Computed values

Crystal & Symmetry & Case & Theory & Remark & E − E(I212121 ordering) [meV/atom] \\
\hline
MgSiAsP & Cc, monoclinic & P1 order with 67% unlike pairs & SCAN & - & -2.715 \\
TiSSe & Pc, monoclinic & - & LAK & doubtful: it includes the strain energy of another functional's geometry & 1.295 \\
AgInTeSe & P1, triclinic & P1 order with 58% unlike pairs & optPBE-vdW & doubtful: it includes the strain energy of another functional's geometry & -0.652 \\
MgSnCSe & Aem2, orthorhombic & - & r²SCAN & - & 52.97 \\
CuAlSSe & Cc, monoclinic & P1 order with 67% unlike pairs & mBEEF & doubtful: it includes the strain energy of another functional's geometry & -2.900 \\
AgGaSO & Pc, monoclinic & P1 order with 50% unlike pairs & r2SCAN+D4 & doubtful: it includes the strain energy of another functional's geometry & 17.36 \\